Computed values

RPBE-D3//r2SCAN+rVV10 gives AlEt3 adsorbed on bare monoclinic HfO2(001) (coverage 0.95 per nm², reacted: split into AlC4H10 (on Hf and O) and C2H5 (on Hf), 1 Al-C bond opened) (remark: not checked against measurements; counts from the monomer, though the vapour can be largely dimers; the surface is metastable, as it has a lower form; other products may be lower) a reactive adsorption energy from the gas (negative if exothermic) of -2.81 eV.